First-principles data

Task: estimate the DD-PBE0 on HSE06 geometries result for the C-Al pair (Cᵢ–Al_{Si}) in c-Si (charge 0, spin 1/2, about C2v symmetry, nucleus: Si with 1 C at 1.82 Å and 3 Si at 2.33 to 2.46 Å, 1.82 Å from the atom with the most spin, mean of 2 alike) (remark: the isotropic part lacks core polarization).
Answer: ²⁹Si isotropic hf coupling (A_xx + A_yy + A_zz)/3 25.5 MHz and anisotropic ²⁹Si hyperfine constant b (A∥ = a + 2b) -0.15 MHz